First-principles data

We ran r²SCAN on a neutral vacancy on the magnesium sublattice (V(Mg)) in intermetallic MgPd4In3 (space group I4/mmm) (supercell size: 32 atoms, reference: pure elements) and found that its E_f is 2.16 eV.
When a neutral vacancy on the silicon sublattice (V(Si)) (4-fold site) in strontium ruthenium silicide (SrRuSi3) (space group I4mm) (supercell size: 25 atoms, reference: pure elements) is calculated with PET-OMat-S (machine-learned potential), the E_f is 1.94 eV.
We ran GGA-PBEsol on a neutral boron-on-aluminum antisite (B(Al)) in Ga3Al2B3P8 (space group P222) (supercell size: 32 atoms, reference: pure elements) and found that its E_f is 0.71 eV.
When a neutral yttrium-on-indium antisite (Y(In)) in intermetallic YPdAuIn (space group F-43m) (supercell size: 32 atoms, reference: pure elements) is calculated with MS-PBEl (remark: doubtful: it includes the strain energy of another functional's geometry), the E_f is -0.32 eV.